{"compound": "trigonal Hf2NbC3", "space_group": "P-3m1", "method": "r²SCAN", "K0 [GPa]": 269}